DFT results

1. a-In–Ga–Sn–O (23.9 at.% In, 11.4 at.% Ga, 3.9 at.% Sn and 60.8 at.% O): r2SCAN+rVV10 (remark: a learned potential made the glass; this method failed its lab check; its conductivities tend to be low) Allen-Feldman thermal conductivity at 100 K 0.430 W/mK, Allen-Feldman thermal conductivity at 150 K 0.565 W/mK, Allen-Feldman thermal conductivity at 200 K 0.658 W/mK, Allen-Feldman thermal conductivity at 250 K 0.721 W/mK, Allen-Feldman thermal conductivity at 400 K 0.818 W/mK, Allen-Feldman thermal conductivity at 500 K 0.846 W/mK
2. a-La–Al–O–N (24.8 at.% La, 15.8 at.% Al, 56.4 at.% O and 3 at.% N): r2SCAN+rVV10 (remark: a learned potential made the glass) minimum thermal conductivity at room temperature (Cahill-Pohl model) 0.83 W/mK, high-temperature limit of the Cahill-Pohl minimum thermal conductivity 0.91 W/mK, longitudinal elastic wave speed 4.95 km s⁻¹, shear wave speed 2.52 km s⁻¹